[r2SCAN meta-GGA] niobium oxide phosphate (space group #115): D_calc = 4.04 g/cm³, decomposition energy (negative if stable) = 24 meV atom⁻¹, cohesion energy = 6.08 eV atom⁻¹
[r2SCAN+U] Yb2CuGe4O12 (space group #2): D_calc = 6.02 g/cm³, decomposition energy (negative if stable) = 41 meV atom⁻¹
[r2SCAN+U] BaMnTaO5 (space group #55): D_calc = 6.50 g/cm³, decomposition energy (negative if stable) = 81 meV atom⁻¹
[r2SCAN+U] YCrNbO6 (space group #13): D_calc = 5.36 g/cm³, decomposition energy (negative if stable) = 39 meV atom⁻¹, DOS(E_F) = 0.10 per eV per atom